Compound; Case; Method; Remark; Valence band maximum below the vacuum level [eV]
LiNbCl₆ (lithium hexachloroniobate); nanosheet; DFT-PBEsol; -; 7.48
BiOBr; sheet; hybrid DFT (HSE06); -; 7.89
SnGeSSe; nanosheet; DFT-PBE; doubtful; 4.66
H₃OCl; nanosheet; WC; -; 7.47
WTe₂ (tungsten ditelluride); nanosheet, uniaxial strain of +1.5% parallel to the shortest primitive vector; DFT-PBE; -; 4.72
AgP₂BiSe₆; nanosheet, -3% in-plane biaxial strain; DFT-PBE; doubtful; 5.58
ordered In₀.₅Ga₀.₅S; nanosheet, constrained to the InGaSe₂ lattice; HSE06@PBE; -; 6.61
ordered WS₁.₅Se₀.₅; nanosheet, uniaxial strain of +1.5% parallel to the shortest primitive vector, no Poisson relaxation; DFT (LDA); doubtful; 5.62